Calculations on Ru₂Fe₄Co₅Ni (space group I4/mmm, tetragonal) with PET-OMat-S (machine-learned potential) (remark: doubtful: the cell and its end members may not have kept one structure) yield an enthalpy of mixing ΔH_mix from the P4/mmm end members RuFe₂Ni₃ and RuFe₂Co₃ of 16.18 meV per atom.